We ran LDA+U on ZrSiN2O (P21) (remark: doubtful) and found that its average electron effective mass is 3.63 mₑ.

We ran rSCAN on AuAsSSe (R3m) (at 3 GPa) and found that its average electron effective mass is 0.22 mₑ.

We ran SCAN on InGaAl2O6 (R3) (ε_biax = -1.2% in the (0001) plane) and found that its average electron effective mass is 0.34 mₑ.

When GeSi3O8 (P3) is calculated with PBEsol, the average electron effective mass is 0.63 mₑ.

When InGaAlP3 (Imm2) is calculated with r2SCAN (remark: doubtful), the average electron effective mass is 0.37 mₑ.

We ran r²SCAN+D3(BJ) on dimercury dichloride (I4/mmm) and found that its average electron effective mass is 0.59 mₑ.

We ran r²SCAN+D3(BJ)-ATM on AuGaF4 (Cmmm) and found that its average electron effective mass is 0.63 mₑ.

We ran PBEsol on MgHfTiO5 (Amm2) (remark: doubtful) and found that its average electron effective mass is 3.04 mₑ.